DFT results

rutile TiO2 (space group P4_2/mnm, No. 136), Pd substitutional on Ti, charge +1, spin 1/2, about C1 symmetry, nucleus: O with 1 Pd at 1.94 Å and 2 Ti at 2.16 to 2.19 Å, with the most spin | PBEsol on HSE06 geometries (remark: a lower, rearranged state exists) | isotropic ¹⁷O HFCC: -15.9 MHz | ¹⁷O anisotropic hfi parameter (A∥ − a)/2: -64.6 MHz | eQV_zz/h at the ¹⁷O nucleus: -1.66 MHz | Voronoi atomic spin population ρ: 0.441 electrons
CH2NC adsorbed on the TiSi2 (131) facet terminated by silicon and titanium (C54 structure, a axis shortest, c axis longest) | rev-vdW-DF2 (remark: this method missed its lab check) | E_form (ref. CH4(g), NH3(g), H2(g)): 2.66 eV